| compound | space group | method | remark | result | experiment |
|---|---|---|---|---|---|
| CaCdOS | P6_3mc, hexagonal | MACE-MPA-0+D3(BJ) (machine-learned potential) | - | single-crystal elastic constant C44 25.93 GPa; ν_VRH 0.320; vL (polycrystal) 5.095 km/s; polycrystalline transverse sound velocity 2.623 km/s; Debye temperature from elastic constants 325.5 K | - |
| ScPtCd | I4mm | PET-OMat-S (machine-learned potential) | - | single-crystal elastic constant C44 53.21 GPa; ν_VRH 0.316 | - |
| InScB2Sb4 | I-42m, tetragonal | MACE-MPA-0 (machine-learned potential) | doubtful: it relaxed to a cell whose proportions differ from the given one's by over 8% | single-crystal elastic constant C44 4.33 GPa; ν_VRH 0.395 | - |
| Zr4InGeN2 | P-6m2 | PET-OMat-S (machine-learned potential) | - | single-crystal elastic constant C44 86.42 GPa; ν_VRH 0.278; vL (polycrystal) 5.655 km/s; polycrystalline transverse sound velocity 3.135 km/s; Debye temperature from elastic constants 405.8 K | - |
| TiHfV2N4 | P3m1 | PET-OMat-S (machine-learned potential) | - | single-crystal elastic constant C44 98.16 GPa; ν_VRH 0.339 | - |
| La2Rh | R-3m, rhombohedral | PET-MAD-S 1.6 (machine-learned potential) | - | single-crystal elastic constant C44 19.26 GPa; ν_VRH 0.326; vL (polycrystal) 2.932 km/s; polycrystalline transverse sound velocity 1.491 km/s; Debye temperature from elastic constants 157.7 K | - |
| CaAuCuSi2 | I-4m2, tetragonal | MACE-MPA-0 (machine-learned potential) | - | single-crystal elastic constant C44 46.12 GPa; ν_VRH 0.308; vL (polycrystal) 4.694 km/s; polycrystalline transverse sound velocity 2.471 km/s; Debye temperature from elastic constants 314.6 K | - |
| BaMg2O3 | P-3m1, trigonal | SevenNet-l3i5 (machine-learned potential) | - | single-crystal elastic constant C44 56.63 GPa; ν_VRH 0.298; vL (polycrystal) 5.591 km/s; polycrystalline transverse sound velocity 3.002 km/s; Debye temperature from elastic constants 423.0 K | - |
| KNa2Au3SbP | R3m, rhombohedral | PET-OMat-S+D3(BJ) (machine-learned potential) | - | single-crystal elastic constant C44 15.26 GPa; ν_VRH 0.335; vL (polycrystal) 2.703 km/s; polycrystalline transverse sound velocity 1.347 km/s; Debye temperature from elastic constants 156.2 K | - |
| SrCdSi | I-4m2, tetragonal | PET-MAD-S 1.6 (machine-learned potential) | - | single-crystal elastic constant C44 29.44 GPa; ν_VRH 0.236; vL (polycrystal) 4.277 km/s; polycrystalline transverse sound velocity 2.515 km/s; Debye temperature from elastic constants 278.3 K | - |
| Ti3Mo2Si3C8 | P3m1, trigonal | PET-OMAD-S (machine-learned potential) | - | single-crystal elastic constant C44 37.67 GPa; ν_VRH 0.344; vL (polycrystal) 7.828 km/s; polycrystalline transverse sound velocity 3.815 km/s; Debye temperature from elastic constants 559.4 K | - |
| Y2SH4 | R-3m | PET-OMat-S+D3(BJ) (machine-learned potential) | - | single-crystal elastic constant C44 53.11 GPa; ν_VRH 0.242; vL (polycrystal) 6.102 km/s; polycrystalline transverse sound velocity 3.561 km/s; Debye temperature from elastic constants 520.6 K | - |
| PtCu6Zn | P4/mmm | MACE-MPA-0 (machine-learned potential) | - | single-crystal elastic constant C44 76.07 GPa; ν_VRH 0.349; vL (polycrystal) 4.392 km/s; polycrystalline transverse sound velocity 2.117 km/s; Debye temperature from elastic constants 303.1 K | - |
| In6NP2As3 | P3m1, trigonal | DFT (PBEsol) | - | single-crystal elastic constant C44 24.54 GPa; ν_VRH 0.320; empirically estimated Vickers hardness 3.964 GPa; vL (polycrystal) 4.254 km/s; polycrystalline transverse sound velocity 2.189 km/s; Debye temperature from elastic constants 249.6 K | - |
| pseudocubic Si3P4 | P-43m | r2SCAN meta-GGA | - | single-crystal elastic constant C44 78.21 GPa; ν_VRH 0.188; vL (polycrystal) 7.853 km/s; polycrystalline transverse sound velocity 4.868 km/s; Debye temperature from elastic constants 602.2 K | - |
| TiIrCo2 | P4/mmm | PET-OMat-S (machine-learned potential) | - | single-crystal elastic constant C44 160.7 GPa; ν_VRH 0.264; vL (polycrystal) 5.609 km/s; polycrystalline transverse sound velocity 3.174 km/s; Debye temperature from elastic constants 452.7 K | - |
| RbAlIn2Cl6 | R3, rhombohedral | HSE06 hybrid DFT | - | single-crystal elastic constant C44 2.17 GPa | - |
| CuAsSe | P-3m1 | PET-MAD-S 1.6 (machine-learned potential) | - | single-crystal elastic constant C44 18.90 GPa; ν_VRH 0.352; vL (polycrystal) 4.177 km/s; polycrystalline transverse sound velocity 1.997 km/s; Debye temperature from elastic constants 239.7 K | - |
| Hg2CdZnTe4 | I-4, tetragonal | DFT-LDA | - | single-crystal elastic constant C44 23.67 GPa; ν_VRH 0.341; vL (polycrystal) 3.171 km/s; polycrystalline transverse sound velocity 1.556 km/s; Debye temperature from elastic constants 163.9 K | - |
| Ta2Hf2GeSi | P4mm, tetragonal | PET-MAD-S 1.6 (machine-learned potential) | - | single-crystal elastic constant C44 25.32 GPa; ν_VRH 0.360 | - |
| TiCo2Al2 | I4/mmm, tetragonal | MACE-MPA-0 (machine-learned potential) | doubtful: it relaxed to a cell whose proportions differ from the given one's by over 8% | single-crystal elastic constant C44 139.3 GPa; ν_VRH 0.309; vL (polycrystal) 6.866 km/s; polycrystalline transverse sound velocity 3.607 km/s; Debye temperature from elastic constants 504.6 K | - |
| Sc2SbSe | P4/mmm, tetragonal | PET-OMAD-S (machine-learned potential) | - | single-crystal elastic constant C44 29.46 GPa; ν_VRH 0.264; vL (polycrystal) 5.023 km/s; polycrystalline transverse sound velocity 2.844 km/s; Debye temperature from elastic constants 335.0 K | - |
| ScIrRhSi2 | I-4m2 | SevenNet-l3i5 (machine-learned potential) | - | single-crystal elastic constant C44 36.71 GPa; ν_VRH 0.371; vL (polycrystal) 5.277 km/s; polycrystalline transverse sound velocity 2.389 km/s; Debye temperature from elastic constants 319.8 K | - |
| Cd4SnSe3Te2 | R3m, rhombohedral | PET-OMAD-S (machine-learned potential) | - | single-crystal elastic constant C44 30.84 GPa; ν_VRH 0.319; vL (polycrystal) 3.528 km/s; polycrystalline transverse sound velocity 1.817 km/s; Debye temperature from elastic constants 207.4 K | - |
| LuTi2TaO8 | I-4m2, tetragonal | PET-OMat-S+D3(BJ) (machine-learned potential) | - | single-crystal elastic constant C44 28.67 GPa; ν_VRH 0.376; vL (polycrystal) 6.381 km/s; polycrystalline transverse sound velocity 2.847 km/s; Debye temperature from elastic constants 415.1 K | - |
| strontium oxide | P6_3/mmc, hexagonal | PET-OMAD-S (machine-learned potential) | - | single-crystal elastic constant C44 42.68 GPa; ν_VRH 0.350 | SrO (rock salt, Fm-3m): Poisson's ratio 0.212 (single crystal, 300 K, Hill average from single-crystal constants, ultrasonic pulse) |
| Zr4Ta4CuAu3 | I4mm, tetragonal | EAM (force field) | doubtful: it relaxed to a cell whose proportions differ from the given one's by over 8% | single-crystal elastic constant C44 56.81 GPa; ν_VRH 0.369; vL (polycrystal) 3.962 km/s; polycrystalline transverse sound velocity 1.807 km/s; Debye temperature from elastic constants 226.0 K | - |
| TiCuZnAl | F-43m, cubic | HSE06 hybrid DFT | - | single-crystal elastic constant C44 81.79 GPa; ν_VRH 0.324; vL (polycrystal) 5.648 km/s; polycrystalline transverse sound velocity 2.884 km/s; Debye temperature from elastic constants 396.9 K | - |
| Ir2NiAu2 | R-3m, rhombohedral | PET-OMat-S (machine-learned potential) | - | single-crystal elastic constant C44 60.71 GPa; ν_VRH 0.352; vL (polycrystal) 4.033 km/s; polycrystalline transverse sound velocity 1.927 km/s; Debye temperature from elastic constants 260.7 K | - |
| BeZnS2 | P-4m2, tetragonal | PET-OMat-S+D3(BJ) (machine-learned potential) | - | single-crystal elastic constant C44 59.28 GPa; ν_VRH 0.276; vL (polycrystal) 6.530 km/s; polycrystalline transverse sound velocity 3.634 km/s; Debye temperature from elastic constants 472.7 K | - |
| TiHfGa6 | P4/mmm | PET-OMat-S (machine-learned potential) | - | single-crystal elastic constant C44 37.38 GPa; ν_VRH 0.324; vL (polycrystal) 4.106 km/s; polycrystalline transverse sound velocity 2.097 km/s; Debye temperature from elastic constants 273.9 K | - |
| Mg2IrAl3 | R-3m, rhombohedral | SevenNet-l3i5 (machine-learned potential) | - | single-crystal elastic constant C44 46.65 GPa; ν_VRH 0.338; vL (polycrystal) 5.335 km/s; polycrystalline transverse sound velocity 2.640 km/s; Debye temperature from elastic constants 344.4 K | - |